First-principles data

Task: estimate the HSE06 on r2SCAN geometries result for an O atom (bonded to 2 In and 2 Zn; 2.94 Å from the defect) at an O vacancy with one H 2.2 Å away (charge -1; as H on metal; the missing O was bonded to 1 Ga and 2 Zn; the metals nearest to the vacant site are In at 1.6 Å, In at 1.8 Å, Ga at 2.5 Å, Zn at 2.6 Å and Zn at 3.2 Å) in amorphous InGaZnO_x (In/Ga/Zn molar ratio 2/1/3) (remark: such values missed their lab check; a learned potential made the glass; the structure isn't a minimum in HSE06; metals trap two of the electrons, and in HSE06 such forms are almost never as stable as charge +1; includes a lasting rearrangement of the glass).
Answer: nuclear quadrupole coupling constant C_Q of ¹⁷O 2.12 MHz

Q: What does r2SCAN give for an O atom (bonded to 2 Ga and 1 Zn; 2.68 Å from the defect) at an O vacancy (charge 0; the missing O was bonded to 3 Ga; nearest metals Ga at 1.6 Å, Ga at 1.7 Å, Ga at 2.3 Å, Ga at 3.2 Å and Ga at 3.3 Å) in non-crystalline Ga-Zn oxide of metal composition Ga:Zn = 5:1 (remark: such values missed their lab check; a learned potential made the glass; includes a lasting rearrangement of the glass)?
A: The nuclear quadrupole coupling constant C_Q of ¹⁷O is 6.24 MHz and the asymmetry parameter of the nuclear quadrupole interaction is 0.50.